rhombohedral barium titanium oxide (space group R3m), [0001] axis strained by +3%, remaining dimensions unchanged; rigid-ion Morse (force field) (remark: doubtful); strain energy per atom: 11.51 meV/atom; uniaxial stress (tension positive): 9.348 GPa
antifluorite dimagnesium silicide, -1.6% uniaxial strain parallel to [111]; PET-MAD-S 1.6 (machine-learned potential); strain energy per atom: 1.934 meV/atom; uniaxial stress (tension positive): -1.883 GPa
rock-salt BaSe (space group Fm-3m), +2% biaxial strain in the (001) plane; SCAN; strain energy per atom: 7.703 meV/atom; mean in-plane stress σ∥ (positive = tensile): 1.741 GPa
silver aluminum disulfide (AgAlS2) (space group P3m1), [0001] axis strained by +1.5%, remaining dimensions unchanged; MACE-MPA-0 (machine-learned potential); strain energy per atom: 2.031 meV/atom; uniaxial stress (tension positive): 2.264 GPa
tetragonal CsO2 (space group I4/mmm), +3% biaxial strain in the (110) plane, other dimensions held; CHGNet 0.3.0 (machine-learned potential); strain energy per atom: 5.053 meV/atom; mean in-plane stress σ∥ (positive = tensile): 0.914 GPa
AlB2N2P (space group P3m1), -3% biaxial strain in the (0001) plane, other dimensions held; LAK; strain energy per atom: 29.85 meV/atom; mean in-plane stress σ∥ (positive = tensile): -17.16 GPa
ordered Ga0.5Al0.5N (space group P4/mmm), +2.4% equibiaxial strain in (001); PBE+D3; strain energy per atom: 11.81 meV/atom; mean in-plane stress σ∥ (positive = tensile): 8.407 GPa
GaAlBAs3 (space group P3m1), +3% equibiaxial strain in (11-20); PET-OMat-S (machine-learned potential); strain energy per atom: 18.21 meV/atom; mean in-plane stress σ∥ (positive = tensile): 4.566 GPa
rock-salt sodium bromide (space group Fm-3m), +1% uniaxial strain parallel to [001]; MACE-MPA-0 (machine-learned potential); strain energy per atom: 0.278 meV/atom; uniaxial stress (tension positive): 0.317 GPa
zinc silicon nitride (ZnSiN2) (space group R3m), -4.5% equibiaxial strain in (0001); SevenNet-l3i5+D3(BJ) (machine-learned potential); strain energy per atom: 55.91 meV/atom; mean in-plane stress σ∥ (positive = tensile): -19.61 GPa
wurtzite lithium iodide, shear strain of +3% between the [11-20] and [0001] directions; SCAN; strain energy per atom: 0.203 meV/atom; shearing stress (τ): 0.099 GPa
B4 zinc monoxide, +2.4% equibiaxial strain in (0001); rigid-ion Morse (force field); strain energy per atom: 6.748 meV/atom; mean in-plane stress σ∥ (positive = tensile): 3.534 GPa
hexagonal trisodium phosphide, -1% equibiaxial strain in (0001); DFT-r2SCAN; strain energy per atom: 1.165 meV/atom; mean in-plane stress σ∥ (positive = tensile): -0.789 GPa
L12 TaCo3, [001] axis strained by +2%, remaining dimensions unchanged; PET-OMat-S (machine-learned potential); strain energy per atom: 4.554 meV/atom; uniaxial stress (tension positive): 5.824 GPa
wurtzite germanium carbide, +1% equibiaxial strain in (0001); PET-OMAD-S+D3(BJ) (machine-learned potential); strain energy per atom: 3.550 meV/atom; mean in-plane stress σ∥ (positive = tensile): 4.760 GPa
ordered In0.5Al0.5N (space group P3m1), -0.8% equibiaxial strain in (0001); AM05; strain energy per atom: 1.649 meV/atom; mean in-plane stress σ∥ (positive = tensile): -2.573 GPa